Calculated properties

crystal  case  method  remark  transition level above valence band of amorphous SiO2 (0/-1) [eV]  transition level below conduction band of amorphous SiO2 (0/-1) [eV]
B substituting for Si close to the interface of SiO2 with the polar 4H-SiC surfaces  1.5 Å into the amorphous SiO2 from interface 2, the C face, (000-1), of 4H-SiC against SiO2, at a site bonded to 1 C + 3 O  DFT-HSE06  one site in one model; this method missed its lab check  3.41  4.06